Computed values

N substituting for O near the a-Al2O3/a-InGaZnO4 interface, 5.2 Å into the amorphous Al2O3 from interface 2, at a site bonded to 3 Al, Fermi level at the VBM of amorphous InGaZnO4, against N2 molecules and O2 molecules | HISS (remark: one site in one model; includes a wider rearrangement of the stack; not converged with the cell's size; not checked against measurements) | defect formation energy E_f for q = +2: 0.48 eV | defect formation energy E_f for q = +1: 3.27 eV